First-principles data

orthorhombic Ba3CaS4 (Cmmm) by LDA (remark: doubtful) → hole mass (harmonic mean over directions) 0.507 m_e
orthorhombic BiSbIn2O6 (Pmn2_1) by HSE12 → hole mass (harmonic mean over directions) 3.156 m_e, energy of mixing from BiInO3 and SbInO3 in the Pnma structure 7.496 meV/atom
Cd2PCl2 (C2/m) by LDA (remark: doubtful) → hole mass (harmonic mean over directions) 1.004 m_e
orthorhombic LaGeN2F (Cmcm) by vdW-DF-C09 → hole mass (harmonic mean over directions) 0.908 m_e
triclinic GaPOSeS2 (P1) by PBEsol (remark: doubtful) → hole mass (harmonic mean over directions) 1.224 m_e
tetragonal Cs2TaOBrF4 (I4mm) by r2SCAN → hole mass (harmonic mean over directions) 1.878 m_e
monoclinic Ga2TeS4 (C2/m) by r2SCAN+D3(BJ) → hole mass (harmonic mean over directions) 0.655 m_e, highest zone-centre vibration of the computed cell 408.1 cm⁻¹
orthorhombic SrCuH3 (Cmc2_1) by r2SCAN → hole mass (harmonic mean over directions) 0.507 m_e
triclinic BiAsTa2O8 (P-1) by PBEsol → hole mass (harmonic mean over directions) 1.244 m_e, shear modulus (Hill average) 51.13 GPa, Young's modulus (Hill average) 125.7 GPa, highest zone-centre vibration of the computed cell 901.4 cm⁻¹, Poisson's ratio (Hill average) 0.229, longitudinal speed of sound in a polycrystal 4.235 km/s
orthorhombic Al2Ga2PAsSb2 (Amm2) by r2SCAN+D4 → hole mass (harmonic mean over directions) 0.177 m_e, energy of mixing from Ga4PAsSb2 and Al4PAsSb2 in the Amm2 structure 4.049 meV/atom
orthorhombic Hf2TaIrO8 (Cmm2) by PBEsol → hole mass (harmonic mean over directions) 1.596 m_e, shear modulus (Hill average) 81.00 GPa, Young's modulus (Hill average) 218.6 GPa, Poisson's ratio (Hill average) 0.349, longitudinal speed of sound in a polycrystal 5.915 km/s
rhombohedral HgCd3S3Se (R3m) by BEEF-vdW (remark: doubtful: the gap is so narrow that the bands may be inverted) → hole mass (harmonic mean over directions) 0.148 m_e
triclinic PtSe6Br2 (P-1) by r2SCAN+rVV10 → hole mass (harmonic mean over directions) 0.849 m_e
cubic NaMgBi (F-43m) by r2SCAN → hole mass (harmonic mean over directions) 0.117 m_e
monoclinic CdZn3S3Te (Cm) by PBEsol (remark: doubtful: the gap is so narrow that the bands may be inverted) → hole mass (harmonic mean over directions) 0.434 m_e
orthorhombic CaPb4S5 (Immm) by PBEsol → hole mass (harmonic mean over directions) 0.202 m_e, shear modulus (Hill average) 32.85 GPa, Young's modulus (Hill average) 83.42 GPa, Poisson's ratio (Hill average) 0.270, longitudinal speed of sound in a polycrystal 3.915 km/s, transverse speed of sound in a polycrystal 2.199 km/s
rhombohedral Y3GaAlSb5 (R3m) by PBEsol → hole mass (harmonic mean over directions) 0.141 m_e
tetragonal PbGaAlO4 (P4/nbm) by mTASK → hole mass (harmonic mean over directions) 0.898 m_e
NaAlSn2O6 (R3) by PBEsol → hole mass (harmonic mean over directions) 3.076 m_e, shear modulus (Hill average) 83.82 GPa, Young's modulus (Hill average) 212.7 GPa, elastic constant C11 276.1 GPa, elastic constant C12 115.0 GPa, elastic constant C13 86.68 GPa
Hf2N2Se (Immm) by PBEsol → hole mass (harmonic mean over directions) 0.279 m_e, shear modulus (Hill average) 63.26 GPa, Young's modulus (Hill average) 164.5 GPa, Poisson's ratio (Hill average) 0.300, longitudinal speed of sound in a polycrystal 4.956 km/s
orthorhombic MgSc2O4 (Imma) by HSE06 (remark: doubtful) → hole mass (harmonic mean over directions) 2.724 m_e
tetragonal Pb4SSe2Te (P-4m2) by GAM (remark: doubtful) → hole mass (harmonic mean over directions) 0.585 m_e
tetragonal CuHg2ScSe4 (I-4) by r2SCAN (remark: doubtful) → hole mass (harmonic mean over directions) 1.403 m_e
monoclinic LuInTa2O8 (Cm) by PBEsol → hole mass (harmonic mean over directions) 4.387 m_e, shear modulus (Hill average) 45.54 GPa, Young's modulus (Hill average) 125.2 GPa, Poisson's ratio (Hill average) 0.374, longitudinal speed of sound in a polycrystal 5.505 km/s